Calculations on the (110) Mo3 Ta2 V1 surface (space group P4/mmm, #123) (8.9 Å film) with HISS+SOC yield a calculated energy gap of 0.00 eV.

With r2SCANh, we obtain for Cs1 F12 K1 Os2 (space group R-3m, #166) a calculated energy gap of 3.20 eV.

Calculations on a sheet of Ti2CF2 (space group P-3m1) (2 layers) with DFT (LDA) yield a calculated energy gap of 0.00 eV.

With DFT-r2SCAN, we obtain for the (010) surface of NbW3Mo (space group Fmm2) (6.7 Å film) a calculated energy gap of 0.00 eV.

With TM, we obtain for ilmenite-type ZnSiO3 (space group R-3) a calculated energy gap of 4.02 eV.

With HSEsol, we obtain for Zr3Au2In (space group P4/mmm) a calculated energy gap of 0.00 eV.

Calculations on a (001) slab of Ir2 Y5 (about 7 Å thick, with Ru for the outermost Ir) with DFT-HSE06 yield a calculated energy gap of 0.00 eV.

With DFT-HSE06, we obtain for the (010) Ge1 Hf1 N2 O1 surface (space group Cc, #9) (9.3 Å film) (remark: doubtful: the cells may differ in a second way, such as a distortion that only some of them made, so their differences needn't come from the stated change) a calculated energy gap of 2.71 eV.

Calculations on a (10-11) film of Ba4Au3 (about 9 Å thick) with DFT-HSE06 yield a calculated energy gap of 0.00 eV.

Calculations on Cl3 H1 Mn1 (space group P-1, #2) with DFT (LDA) (remark: not the ground state) yield a calculated energy gap of 1.37 eV.

Calculations on a two-dimensional crystal of Bi1 Ni1 Zr1 (space group Cmcm, #63) (2 layers) with HSE06+D3(BJ) yield a calculated energy gap of 0.00 eV.

With DFT-HSE06, we obtain for Ba3 Ge4 Pd2 (space group C2/m, #12) a calculated energy gap of 0.00 eV.

With DFT-HSE06, we obtain for the (100) C1 Hf2 N1 surface (space group P4/nmm, #129) (6.4 Å film) a calculated energy gap of 0.00 eV.

With DFT-HSE06, we obtain for Al1 As4 Ga1 In1 Sc1 (space group Pm, #6) a calculated energy gap of 1.36 eV.

Calculations on the (101) Ir2 Rh1 surface (space group P4/mmm, #123) (10.5 Å film) with DFT-HSE06 yield a calculated energy gap of 0.00 eV.

With DFT-HSE06, we obtain for the (101) Au2 Si1 Te4 surface (space group I-42m, #121) (15.6 Å film) a calculated energy gap of 0.00 eV.

Calculations on C1 S1 Zr4 (space group P2/m, #10) with rev-vdW-DF2 yield a calculated energy gap of 0.00 eV.

Calculations on a sheet of RhBr3 (space group C2/m) (2 layers) with HSE06+D3 yield a calculated energy gap of 2.80 eV.

With DFT-HSE06, we obtain for a (001) film of FeCo6Ni2 (about 10 Å thick (on the ordered crystal's own axes), with Mn for the outermost Co) a calculated energy gap of 0.00 eV.

Calculations on Ag2 Si1 Te3 (space group Cmc2_1, #36) with PBE0 yield a calculated energy gap of 1.97 eV.

With optB86b-vdW, we obtain for Ag1 Bi1 Ca1 (space group Cmc2_1, #36) a calculated energy gap of 0.00 eV.

Calculations on the (110) surface of Fe5Co3PdNi (space group P4mm) (7.6 Å film) with HISS yield a calculated energy gap of 0.00 eV.

Calculations on the (010) surface of sodium nickel oxide (NaNiO2) (space group P2_1/c, #14) (13.5 Å film) with DFT-HSE06 yield a calculated energy gap of 2.08 eV.

With DFT-HSE06, we obtain for the (110) Cu1 Sc1 Y1 surface (space group I4mm, #107) (14.1 Å film) a calculated energy gap of 0.00 eV.

Calculations on Ge1 Pb1 Se2 (space group Cm, #8) with HISS+SOC yield a calculated energy gap of 0.61 eV.

With DFT-HSE06, we obtain for Mg1 Sn1 Sr2 (space group Fm-3m, #225) a calculated energy gap of 0.00 eV.

With DFT-r2SCAN, we obtain for the (11-20) C3 Mo2 Zr2 surface (space group R3m, #160) (4.7 Å film) a calculated energy gap of 0.00 eV.

Calculations on Ba2TiNbO6 (space group P4/mmm) with DFT-HSE06 yield a calculated energy gap of 0.00 eV.

Calculations on Ge1 Ti2 (space group I4/mcm, #140) with rMS-RPBEl yield a calculated energy gap of 0.00 eV.

With DFT-HSE06, we obtain for the (100) Ca1 Fe1 Ir1 P2 surface (space group I-4m2, #119) (5.8 Å film) a calculated energy gap of 0.00 eV.

Calculations on Ba1 Ge2 Ni1 (space group R-3m, #166) with DFT-HSE06 yield a calculated energy gap of 0.00 eV.

With DFT-PBEsol, we obtain for Ag1 As1 Cs2 (space group Cmcm, #63) a calculated energy gap of 0.94 eV.